Sc3Co4Pd2In2Sn [#71], (010)-oriented surface by DFT-r2SCAN -> surface energy 1.48 J/m²
Mn3FeIr2 [Imma], (112) surface by DFT-r2SCAN -> surface energy 2.40 J/m²
NaMn3AlO8 (sodium manganese aluminum oxide) [#166], (11-23)-oriented surface by DFT-r2SCAN -> surface energy 1.27 J/m²
Y5Ni2 intermetallic [#15], (100)-oriented surface, treated as non-magnetic by DFT-r2SCAN -> surface energy 1.12 J/m²
rhombohedral double perovskite Sr2CrOsO6, (01-12)-oriented surface by r2SCAN+U (remark: may be polar) -> surface energy 1.44 J/m²
TiMo intermetallic [#221], (310)-oriented surface by DFT-r2SCAN -> surface energy 2.21 J/m²
KNaVMoO6 [P4/nmm], (111) surface by DFT-r2SCAN -> surface energy 0.75 J/m²
tetragonal Na3SbS4 [#114], (001)-oriented surface by DFT-r2SCAN -> surface energy 0.28 J/m²
KTlBiF6 (potassium thallium bismuth fluoride) [#14], (100)-oriented surface by DFT-r2SCAN -> surface energy 0.15 J/m²
NaAl22As13Te14 [#216], (111)-oriented surface by DFT-r2SCAN (remark: may be polar) -> surface energy 0.83 J/m²
MgB12H9 [#12], (001)-oriented surface by DFT-r2SCAN (remark: may be polar) -> surface energy 0.73 J/m²
LiCr2Re2F15 (lithium chromium rhenium fluoride) [#182], (0001)-oriented surface by r2SCAN+U -> surface energy 0.37 J/m²
La5RuTl2 intermetallic [#55], (201)-oriented surface by DFT-r2SCAN -> surface energy 0.73 J/m²
ScNbMn4 intermetallic [#160], (10-11)-oriented surface by r2SCAN+rVV10 -> surface energy 2.00 J/m²
LaMoN3 (lanthanum molybdenum nitride) [#15], (010)-oriented surface by DFT-PBEsol -> surface energy 0.91 J/m²
Ba3Mn2As2Te2 [#139], (107)-oriented surface by DFT-r2SCAN -> surface energy 0.50 J/m²
InSn2Sb (indium tin antimonide) [#59], (100)-oriented surface by r2SCAN+rVV10 -> surface energy 0.68 J/m²
MnAl5 [P-62m], (11-20) surface by DFT-r2SCAN -> surface energy 1.08 J/m²
PrH3 (praseodymium hydride) [#12], (100)-oriented surface by DFT-PBEsol (remark: perhaps lowered by a distortion) -> surface energy 0.89 J/m²
Mn2Pd2Al intermetallic [#139], (107)-oriented surface by DFT-r2SCAN -> surface energy 1.72 J/m²
Mn2Ni4Al3 [I4/mmm], (112) surface by DFT-r2SCAN -> surface energy 1.79 J/m²
K3TiTe3 [Cmce], (001) surface by r2SCAN+rVV10 -> surface energy 0.20 J/m²
MoMnIr6 intermetallic [#187], (10-10)-oriented surface by r2SCAN+rVV10 -> surface energy 3.23 J/m²
Li2Au5Al [Pbam], (201) surface by DFT-r2SCAN -> surface energy 0.84 J/m²